DFT results

Compound  System  Functional  Remark  Site-averaged niobium effective coordination number  Average Nb bond length [Å]  Mean Nb Bader charge [e]  Mean number of cations bound to N  Average N bond length [Å]  Mean N Bader charge [e]
free-standing (-111) slab of monoclinic (P21/c) ZrO2 with 6 cation layers  bare, doped with 1 Nb for Zr and 1 N for O per 44 Å² cell, dopants in the middle layers  r²SCAN+rVV10  not checked against measurements  5.9  2.049  2.76  4  2.170  -1.58